Computed values

Task: estimate the PBE result for MnPtTe2 in P-3m1 (-1.5% uniaxial strain along [11-20]).
Answer: lattice constant a 4.363 Å, lattice constant c 5.540 Å, density 9.410 g/cm³, mean distance to the nearest neighbour 2.784 Å, shortest distance from Mn to its first shell of neighbours 2.770 Å and longest distance from Mn to its first shell of neighbours 2.843 Å

Task: estimate the HSE06@PBE result for hexagonal carbon dioxide (CO$_2$) in P6$_2$22.
Answer: calculated smallest direct gap 8.777 eV